First-principles data

wurtzite GaN (P6₃mc), point defect Niᵢ, charge +1, spin 1/2, about Cs symmetry, nucleus: Ga with 4 N at 1.89 to 2.05 Å and 1 Ni at 2.42 Å, 2.42 Å from the atom with the most spin by DD-PBE0 on HSE06 geometries → C_Q(⁶⁹Ga) -26.5 MHz, net spin within the atom's Voronoi cell -0.003 electrons
beta-Ga2O3 (C2/m), interstitial C, charge +3, spin 1/2, about Cs symmetry, nucleus: Ga with 4 O at 1.79 to 1.97 Å, 2.4 Å from the atom with the most spin, mean of 2 alike by hybrid DFT (HSE06) (remark: this charge is never the stable one) → C_Q(⁶⁹Ga) 43.1 MHz, asymmetry of the EFG tensor 0.42, net spin within the atom's Voronoi cell 0.011 electrons, local s-channel spin population (PAW-sphere projection) -0.003 electrons, l = 1 component of the spin population in the atom's PAW sphere -0.003 electrons, N_d↑ − N_d↓ in the atom's PAW sphere 0.009 electrons